First-principles data

orthorhombic yttrium scandium hafnium nitride YScHf2N4 in Imma | r²SCAN | Fermi-level density of states g(EF) in the presence of SOC 0.21 per eV per atom | cohesive energy including spin-orbit coupling 6.93 eV per atom
Ba2Au3Ga in Pmm2 | r²SCAN | Fermi-level density of states g(EF) in the presence of SOC 0.57 per eV per atom